First-principles data

We ran r2SCAN+rVV10 on tetragonal Cl₄HgLiRb [I4̄] and found that its mean atomic volume is 29 Å³ per atom. We ran a learned potential, harmonic, on a structure that the potential relaxed and DFT didn't on NaBa3Nd2Zn12 [Imm2] and found that its frequency of the softest zone-centre optic mode with a machine-learning interatomic potential (negative when imaginary) is 36 cm-1, its ω_max(Γ) (MLIP, no LO-TO splitting) is 175 cm-1, its MLIP-predicted frequency of the softest cell-doubling mode (negative for an unstable mode) is 19 cm-1, its wavenumber of the largest imaginary mode from a machine-learned force field (written as negative, 0 if absent) is 0 cm-1, its maximum phonon frequency (machine-learning potential) is 176 cm-1 and its MLIP-predicted mean phonon wavenumber is 104 cm-1. When monoclinic AlMg₂N₅Si₂ [Cm] (treated as non-magnetic) is calculated with r2SCAN meta-GGA, the calculated smallest valence-to-conduction band separation at the same k-point is 4.93 eV. We ran r2SCAN meta-GGA on CaGa4 [C2/m] and found that its ΔEf is -0.4 eV/atom.